{"formula": "Cs5AuBr4", "sg": "I4/mmm", "xc": "PBEsol", "mean electron effective mass [m_e]": 0.48}
{"formula": "HfGeO4 (hafnium germanate)", "sg": "I4_1/amd, no. 141", "xc": "PBEsol", "mean electron effective mass [m_e]": 0.45}
{"formula": "NaLi2BiI6", "sg": "R3, no. 146", "xc": "AM05", "remark": "doubtful", "mean electron effective mass [m_e]": 0.88}
{"formula": "Rb3K2AgSb2", "sg": "R-3m, no. 166", "xc": "PBEsol", "mean electron effective mass [m_e]": 0.17}